Calculated properties

amorphous In-Ga-Zn oxide (In:Ga:Zn = 1:1:2), Ga atom (bonded to 4 O; 3.99 Å from the defect) at interstitial H (charge -1; as a hydroxyl; nearest metals Zn at 2.4 Å, Zn at 2.4 Å, Zn at 2.5 Å, Zn at 2.8 Å and In at 2.9 Å) / HSE06 on r2SCAN geometries (remark: such values missed their lab check; a learned potential made the glass; it may ionize in a larger cell; metals trap two of the electrons, and in HSE06 such forms are almost never as stable as charge +1; includes a lasting rearrangement of the glass) / ⁷¹Ga quadrupolar coupling constant C_Q -11.8 MHz
non-crystalline In–Ga–Zn oxide with [In]:[Ga]:[Zn] = 2:3:1, Ga atom (bonded to 4 O; 3.37 Å from the defect) at interstitial H (charge +1; as a hydroxyl; nearest metals Ga at 2.6 Å, Zn at 2.6 Å, In at 2.7 Å, In at 2.7 Å and In at 2.7 Å) / HSE06 on r2SCAN geometries (remark: such values missed their lab check; a learned potential made the glass; the structure isn't a minimum in HSE06; includes a lasting rearrangement of the glass) / ⁷¹Ga quadrupolar coupling constant C_Q -8.5 MHz
non-crystalline In–Ga–Zn oxide with [In]:[Ga]:[Zn] = 3:2:1, Ga atom (neighbours O at 1.81, 1.85 and 1.93 Å; H at 1.66 Å; nearest metal In at 3.16 Å; 1.66 Å from the defect) at an O vacancy holding one H (charge +1; as H on metal; the missing O was bonded to 2 In, 1 Ga and 1 Zn; nearest metals Ga at 1.9 Å, Zn at 2.1 Å, In at 2.3 Å, In at 2.7 Å and In at 3.2 Å) / LAK on r2SCAN geometries (remark: such values missed their lab check; a learned potential made the glass) / ⁷¹Ga quadrupolar coupling constant C_Q -17.6 MHz / electric field gradient asymmetry parameter 0.75
non-crystalline In–Ga–Zn oxide with [In]:[Ga]:[Zn] = 1:4:1, Ga atom (bonded to 4 O; 3.02 Å from the defect) at interstitial H (charge +1; as a hydroxyl; nearest metals Ga at 2.3 Å, Ga at 2.4 Å, Ga at 2.7 Å, Ga at 3.0 Å and Ga at 3.0 Å) / DFT-r2SCAN (remark: such values missed their lab check; a learned potential made the glass) / ⁷¹Ga quadrupolar coupling constant C_Q 12.0 MHz / electric field gradient asymmetry parameter 0.73
non-crystalline In–Ga–Zn oxide with [In]:[Ga]:[Zn] = 1:1:4, Ga atom (bonded to 4 O; 3.00 Å from the defect) at interstitial H (charge -1; as H on metal; nearest metals Zn at 1.6 Å, Ga at 2.2 Å, Ga at 2.6 Å, Ga at 3.0 Å and Zn at 3.1 Å) / DFT-r2SCAN (remark: such values missed their lab check; a learned potential made the glass; usually not the lowest form at this charge; includes a lasting rearrangement of the glass) / ⁷¹Ga quadrupolar coupling constant C_Q -21.1 MHz / electric field gradient asymmetry parameter 0.27
non-crystalline In–Ga–Zn oxide with [In]:[Ga]:[Zn] = 2:1:1, Ga atom (bonded to 5 O; 3.04 Å from the defect) at an O vacancy holding two H (charge 0; as two H on metals; the missing O was bonded to 3 In; nearest metals In at 1.9 Å, In at 2.1 Å, In at 2.3 Å, In at 3.1 Å and Ga at 3.4 Å) / HSE06 on r2SCAN geometries (remark: such values missed their lab check; a learned potential made the glass) / ⁷¹Ga quadrupolar coupling constant C_Q 17.3 MHz
a-InGaO (In:Ga = 1:5), Ga atom (bonded to 4 O and 1 H; to 5 O without the defect; 1.89 Å from the defect) at an O vacancy with one H 3.2 Å away (charge -1; as H on metal; the missing O was bonded to 3 Ga; the metals nearest to the vacant site are Ga at 1.6 Å, In at 1.8 Å, Ga at 2.1 Å, Ga at 3.1 Å and Ga at 3.4 Å) / LAK on r2SCAN geometries (remark: such values missed their lab check; a learned potential made the glass; metals trap two of the electrons, and in HSE06 such forms are almost never as stable as charge +1) / ⁷¹Ga quadrupolar coupling constant C_Q -27.5 MHz
non-crystalline In–Ga–Zn oxide with [In]:[Ga]:[Zn] = 1:2:1, Ga atom (bonded to 4 O at 1.82 to 1.89 Å) (the highest in coupling of 3 such), pristine structure from quench run 6 / r2SCAN with semicore states (remark: such values missed their lab check; a learned potential made the glass) / ⁷¹Ga quadrupolar coupling constant C_Q 26.5 MHz
a-InGaO (In:Ga = 1:2), Ga atom (with a share of the trapped electrons; neighbours O at 1.90, 1.94 and 2.16 Å; nearest metal Ga at 2.62 Å; 3.17 Å from the defect) at interstitial H (charge -1; as a hydroxyl; nearest metals Ga at 2.5 Å, In at 2.6 Å, Ga at 2.8 Å, In at 2.9 Å and Ga at 2.9 Å) / HSE06 on r2SCAN geometries (remark: such values missed their lab check; a learned potential made the glass; metals trap two of the electrons, and in HSE06 such forms are almost never as stable as charge +1; includes a lasting rearrangement of the glass) / ⁷¹Ga quadrupolar coupling constant C_Q -37.9 MHz / electric field gradient asymmetry parameter 0.76
amorphous form of InGaZnO4, Ga atom (with a share of the trapped electrons; neighbours O at 1.85, 1.87 and 1.91 Å; nearest metal In at 2.68 Å; 3.06 Å from the defect) at an O vacancy holding one H (charge -1; as H on metal; the missing O was bonded to 1 In, 2 Ga and 1 Zn; nearest metals Zn at 1.9 Å, Ga at 1.9 Å, In at 2.5 Å, Ga at 2.9 Å and Ga at 3.1 Å) / LAK on r2SCAN geometries (remark: such values missed their lab check; a learned potential made the glass; it may ionize in a larger cell; metals trap two of the electrons, and in HSE06 such forms are almost never as stable as charge +1; includes a lasting rearrangement of the glass; the sign means little, as η is near 1) / ⁷¹Ga quadrupolar coupling constant C_Q 17.0 MHz / electric field gradient asymmetry parameter 0.95
amorphous form of Ga2O3, Ga atom (bonded to 4 O; to 5 O without the defect; 2.30 Å from the defect) at an O vacancy with one H 3.0 Å away (charge -1; as H on metal; the missing O was bonded to 3 Ga; the metals nearest to the vacant site are Ga at 1.5 Å, Ga at 1.8 Å, Ga at 2.3 Å, Ga at 3.2 Å and Ga at 3.5 Å) / LAK on r2SCAN geometries (remark: such values missed their lab check; a learned potential made the glass; metals trap two of the electrons) / ⁷¹Ga quadrupolar coupling constant C_Q 40.0 MHz
a-GaZnO (Ga:Zn = 1:5), Ga atom (bonded to 4 O; to 5 O without the defect; 2.42 Å from the defect) at an O vacancy (charge 0; the missing O was bonded to 1 Ga and 2 Zn; nearest metals Zn at 1.6 Å, Zn at 1.6 Å, Ga at 2.4 Å, Zn at 2.7 Å and Zn at 2.8 Å) / HSE06 on r2SCAN geometries (remark: such values missed their lab check; a learned potential made the glass) / ⁷¹Ga quadrupolar coupling constant C_Q 22.2 MHz
amorphous In-Ga oxide (In:Ga = 2:1), Ga atom (neighbours O at 1.90, 1.95, 1.97, 2.00, 2.14 and 2.22 Å; nearest metal Ga at 2.89 Å; 2.63 Å from the defect) at interstitial H (charge +1; as a hydroxyl; nearest metals In at 2.6 Å, Ga at 2.6 Å, In at 2.7 Å, In at 2.8 Å and In at 3.5 Å) / LAK on r2SCAN geometries (remark: such values missed their lab check; a learned potential made the glass) / ⁷¹Ga quadrupolar coupling constant C_Q 27.5 MHz / electric field gradient asymmetry parameter 0.13
a-GaZnO (Ga:Zn = 2:1), Ga atom (with a share of the trapped electrons; neighbours O at 1.85, 1.85 and 1.89 Å; nearest metal Ga at 2.38 Å; 4.75 Å from the defect) at interstitial H (charge -1; as a hydroxyl; nearest metals Ga at 2.4 Å, Zn at 2.5 Å, Ga at 2.7 Å, Zn at 2.8 Å and Ga at 2.9 Å) / LAK on r2SCAN geometries (remark: such values missed their lab check; a learned potential made the glass; metals trap two of the electrons; includes a lasting rearrangement of the glass) / ⁷¹Ga quadrupolar coupling constant C_Q 16.8 MHz / electric field gradient asymmetry parameter 0.62
a-GaZnO (Ga:Zn = 5:1), Ga atom (bonded to 4 O at 1.83 to 1.89 Å) (the higher in coupling of 2 such), pristine structure from quench run 3 / r2SCAN with semicore states (remark: such values missed their lab check; a learned potential made the glass) / ⁷¹Ga quadrupolar coupling constant C_Q 25.3 MHz
amorphous Ga-Zn oxide (Ga:Zn = 1:1), Ga atom (bonded to 4 O; 3.73 Å from the defect) at an O vacancy (charge 0; the missing O was bonded to 2 Ga and 1 Zn; nearest metals Ga at 1.5 Å, Ga at 1.7 Å, Ga at 3.5 Å, Ga at 3.6 Å and Zn at 3.6 Å) / HSE06 on r2SCAN geometries (remark: such values missed their lab check; a learned potential made the glass; includes a lasting rearrangement of the glass) / ⁷¹Ga quadrupolar coupling constant C_Q 14.4 MHz
non-crystalline In–Ga–Zn oxide with [In]:[Ga]:[Zn] = 1:3:6, Ga atom (bonded to 5 O; 3.18 Å from the defect) at interstitial H (charge -1; as a hydroxyl; nearest metals Zn at 2.6 Å, Zn at 2.6 Å, Zn at 2.6 Å, Ga at 2.6 Å and Zn at 2.8 Å) / HSE06 on r2SCAN geometries (remark: such values missed their lab check; a learned potential made the glass; it may ionize in a larger cell; metals trap two of the electrons, and in HSE06 such forms are almost never as stable as charge +1; includes a lasting rearrangement of the glass) / ⁷¹Ga quadrupolar coupling constant C_Q -27.0 MHz
a-GaZnO (Ga:Zn = 1:2), Ga atom (bonded to 4 O; 2.53 Å from the defect) at interstitial H (charge -1; as a hydroxyl; nearest metals Ga at 2.4 Å, Ga at 2.5 Å, Zn at 2.8 Å, Ga at 2.8 Å and Zn at 3.3 Å) / DFT-r2SCAN (remark: such values missed their lab check; a learned potential made the glass; it may ionize in a larger cell; metals trap two of the electrons, and in HSE06 such forms are almost never as stable as charge +1; includes a lasting rearrangement of the glass) / ⁷¹Ga quadrupolar coupling constant C_Q -19.0 MHz / electric field gradient asymmetry parameter 0.45
non-crystalline In–Ga–Zn oxide with [In]:[Ga]:[Zn] = 2:1:3, Ga atom (bonded to 4 O; 3.18 Å from the defect) at an O vacancy (charge +2; the missing O was bonded to 1 Ga and 3 Zn; nearest metals Zn at 2.2 Å, Ga at 2.2 Å, Zn at 2.2 Å, Zn at 2.6 Å and Ga at 3.2 Å) / HSE06 on r2SCAN geometries (remark: such values missed their lab check; a learned potential made the glass; includes a lasting rearrangement of the glass) / ⁷¹Ga quadrupolar coupling constant C_Q 22.0 MHz
amorphous In-Ga-Zn oxide (In:Ga:Zn = 1:3:2), Ga atom (bonded to 5 O at 1.85 to 2.16 Å), defect-free, quenched sample 8 / LAK on r2SCAN geometries (remark: such values missed their lab check; a learned potential made the glass) / ⁷¹Ga quadrupolar coupling constant C_Q 16.5 MHz
amorphous In-Ga oxide (In:Ga = 1:1), Ga atom (bonded to 4 O at 1.80 to 1.91 Å), defect-free, quenched sample 8 / r2SCAN with semicore states (remark: such values missed their lab check; a learned potential made the glass; the sign means little, as η is near 1) / ⁷¹Ga quadrupolar coupling constant C_Q -18.0 MHz
a-InGaO (In:Ga = 3:1), Ga atom (bonded to 4 O; 3.87 Å from the defect) at interstitial H (charge -1; as H on metal; nearest metals Ga at 1.7 Å, In at 2.0 Å, Ga at 2.6 Å, In at 3.6 Å and Ga at 3.7 Å) / HSE06 on r2SCAN geometries (remark: such values missed their lab check; a learned potential made the glass; usually not the lowest form at this charge) / ⁷¹Ga quadrupolar coupling constant C_Q 10.7 MHz